According to r2SCAN+rVV10, SnBa4Sb4 (P42/nmc, #137) has a ρ_calc of 5.19 g cm⁻³, a decomposition energy ΔE_d (compound minus competing phases) of 16 meV per atom and a cohesive energy (E_coh) of 3.70 eV atom⁻¹.
According to r2SCAN+rVV10, SnSr4N4 (P-1, #2) has a ρ_calc of 5.07 g cm⁻³, a decomposition energy ΔE_d (compound minus competing phases) of 23 meV per atom and a cohesive energy (E_coh) of 4.14 eV atom⁻¹.
According to r2SCAN meta-GGA, Cr4Nb2Si5 (Ibam, #72) (spin polarisation off) has a ρ_calc of 6.30 g cm⁻³, a cohesive energy (E_coh) of 4.94 eV atom⁻¹ and an electronic DOS g(E_F) of 0.78 per eV per atom.
According to r2SCAN meta-GGA, NbYCa2O6 (P21/c, #14) has a ρ_calc of 4.55 g cm⁻³, a decomposition energy ΔE_d (compound minus competing phases) of 10 meV per atom and a cohesive energy (E_coh) of 6.56 eV atom⁻¹.
At the r2SCAN meta-GGA level, CuSr2Si (Amm2, #38) shows a ρ_calc of 3.94 g cm⁻³, a decomposition energy ΔE_d (compound minus competing phases) of 56 meV per atom, a cohesive energy (E_coh) of 3.34 eV atom⁻¹ and an electronic DOS g(E_F) of 0.48 per eV per atom.
According to r2SCAN meta-GGA, aluminum antimonide (AlSb) (F-43m, #216) has a ρ_calc of 4.19 g cm⁻³, a decomposition energy ΔE_d (compound minus competing phases) of -270 meV per atom and a cohesive energy (E_coh) of 3.34 eV atom⁻¹. In experiments on AlSb (F-43m), the density is 4.26 g/cm³ (300 K) and the cohesive energy is 165 kcal/mol (zincblende).
At the r2SCAN meta-GGA level, AgK2P (Cmcm, #63) shows a ρ_calc of 3.20 g cm⁻³ and a decomposition energy ΔE_d (compound minus competing phases) of -42 meV per atom.
At the r2SCAN meta-GGA level, scandium aluminate perovskite shows a ρ_calc of 4.29 g cm⁻³, a decomposition energy ΔE_d (compound minus competing phases) of 15 meV per atom and a cohesive energy (E_coh) of 6.80 eV atom⁻¹. Experiment gives ScAlO3 (Pnma) a density of 4.28 g/cm³ (perovskite).
At the r2SCAN meta-GGA level, V3ZnO8 (Iba2, #45) shows a ρ_calc of 3.90 g cm⁻³, a decomposition energy ΔE_d (compound minus competing phases) of 5 meV per atom and a cohesive energy (E_coh) of 5.59 eV atom⁻¹.
According to r2SCANh, GaCu16B15Se32 (I-4, #82) has a ρ_calc of 5.71 g cm⁻³ and a decomposition energy ΔE_d (compound minus competing phases) of 10 meV per atom.
At the r2SCAN+rVV10 level, Ba3SbP (P21/c, #14) shows a ρ_calc of 4.75 g cm⁻³, a decomposition energy ΔE_d (compound minus competing phases) of 29 meV per atom and a cohesive energy (E_coh) of 3.85 eV atom⁻¹.
According to HSEsol, SnTi7Ba16Se32 (Cm, #8) (spin polarisation off) has a ρ_calc of 5.02 g cm⁻³.
According to r2SCAN meta-GGA, Cu5Y3 (Cmcm, #63) has a ρ_calc of 6.45 g cm⁻³, a decomposition energy ΔE_d (compound minus competing phases) of 6 meV per atom, a cohesive energy (E_coh) of 4.22 eV atom⁻¹ and an electronic DOS g(E_F) of 0.62 per eV per atom.
According to HSE06+D3, W17CrSe36 (P-6m2, #187) has a ρ_calc of 9.68 g cm⁻³ and a decomposition energy ΔE_d (compound minus competing phases) of 31 meV per atom.
According to r2SCAN meta-GGA, Ti8O13 (R-3) has a ρ_calc of 4.08 g cm⁻³, a decomposition energy ΔE_d (compound minus competing phases) of 28 meV per atom and a cohesive energy (E_coh) of 6.72 eV atom⁻¹.
At the r2SCAN meta-GGA level, HoNi5Zn7 (Imm2) shows a ρ_calc of 8.76 g cm⁻³, a decomposition energy ΔE_d (compound minus competing phases) of 16 meV per atom and an electronic DOS g(E_F) of 0.44 per eV per atom.
At the DFT (PBEsol) level, Rh4ThB4 (P42/nmc, #137) shows a ρ_calc of 10.71 g cm⁻³, a decomposition energy ΔE_d (compound minus competing phases) of 22 meV per atom and an electronic DOS g(E_F) of 0.36 per eV per atom.
According to r2SCAN+U, HfMn7Li16Te8O48 (R3, #146) has a ρ_calc of 5.35 g cm⁻³ and a decomposition energy ΔE_d (compound minus competing phases) of 71 meV per atom.
At the r2SCAN meta-GGA level, β-USi2 (P6/mmm) shows a ρ_calc of 8.77 g cm⁻³, a decomposition energy ΔE_d (compound minus competing phases) of -31 meV per atom, a cohesive energy (E_coh) of 5.36 eV atom⁻¹ and an electronic DOS g(E_F) of 0.69 per eV per atom. In experiments on it, the density is 9.25 g/cm³ (β, hexagonal, X-ray).
According to r2SCAN+U, Cu2VO7As (Cm, #8) has a ρ_calc of 4.44 g cm⁻³ and a decomposition energy ΔE_d (compound minus competing phases) of 9 meV per atom.
According to r2SCAN meta-GGA, BiZrMg (P4/nmm, #129) has a ρ_calc of 7.50 g cm⁻³, a decomposition energy ΔE_d (compound minus competing phases) of 230 meV per atom, a cohesive energy (E_coh) of 3.44 eV atom⁻¹ and an electronic DOS g(E_F) of 0.56 per eV per atom.
At the r2SCAN meta-GGA level, AlNaP2S6 (Fdd2, #43) shows a ρ_calc of 2.15 g cm⁻³, a decomposition energy ΔE_d (compound minus competing phases) of -34 meV per atom and a cohesive energy (E_coh) of 3.68 eV atom⁻¹.
According to r2SCAN+rVV10, Ba(NO3)Cl (Pnma) has a ρ_calc of 4.07 g cm⁻³, a decomposition energy ΔE_d (compound minus competing phases) of -14 meV per atom and a cohesive energy (E_coh) of 4.49 eV atom⁻¹. As measured, it has a density of 4.64 g/cm³ (X-ray density, X-ray diffraction).
According to r2SCAN meta-GGA, GaTa4B (P4/mcc, #124) has a ρ_calc of 14.68 g cm⁻³, a decomposition energy ΔE_d (compound minus competing phases) of -29 meV per atom, a cohesive energy (E_coh) of 7.30 eV atom⁻¹ and an electronic DOS g(E_F) of 0.48 per eV per atom.
According to r2SCAN meta-GGA, Ruddlesden–Popper Ru3Sr4O10 (Cmce, #64) has a ρ_calc of 6.20 g cm⁻³, a decomposition energy ΔE_d (compound minus competing phases) of -1 meV per atom, a cohesive energy (E_coh) of 5.38 eV atom⁻¹ and an electronic DOS g(E_F) of 0.16 per eV per atom.
According to r2SCAN+rVV10, InBa2O4 (I4/mmm, #139) has a ρ_calc of 6.43 g cm⁻³, a decomposition energy ΔE_d (compound minus competing phases) of 60 meV per atom, a cohesive energy (E_coh) of 5.00 eV atom⁻¹ and an electronic DOS g(E_F) of 0.34 per eV per atom.
At the r2SCAN+rVV10 level, CdNi6Pr12 (Im-3, #204) shows a ρ_calc of 7.07 g cm⁻³, a decomposition energy ΔE_d (compound minus competing phases) of -5 meV per atom and an electronic DOS g(E_F) of 0.82 per eV per atom.
According to r2SCAN+U, Ni5ZrO4(BO3)2 (Pnma) has a ρ_calc of 5.33 g cm⁻³ and a decomposition energy ΔE_d (compound minus competing phases) of 3 meV per atom.
According to r2SCAN meta-GGA, Pd3Sr2As3 (Cmcm, #63) has a ρ_calc of 6.91 g cm⁻³, a decomposition energy ΔE_d (compound minus competing phases) of 190 meV per atom, a cohesive energy (E_coh) of 3.82 eV atom⁻¹ and an electronic DOS g(E_F) of 0.62 per eV per atom.
According to r2SCAN meta-GGA, BiIn2P (I-42d, #122) has a ρ_calc of 6.20 g cm⁻³, a decomposition energy ΔE_d (compound minus competing phases) of 41 meV per atom, a cohesive energy (E_coh) of 2.81 eV atom⁻¹ and an electronic DOS g(E_F) of 0.00 per eV per atom.
At the r2SCAN meta-GGA level, Bi2Mg2Ca (P-3m1, #164) shows a ρ_calc of 5.59 g cm⁻³, a decomposition energy ΔE_d (compound minus competing phases) of -92 meV per atom and a cohesive energy (E_coh) of 2.72 eV atom⁻¹. In the lab, it shows a density of 5.8 g/cm³ (Al2CaSi2 type, direct density measurement).
According to r2SCAN+U, double perovskite Ba2MnMoO6 (Fm-3m) has a ρ_calc of 6.28 g cm⁻³ and a decomposition energy ΔE_d (compound minus competing phases) of -37 meV per atom.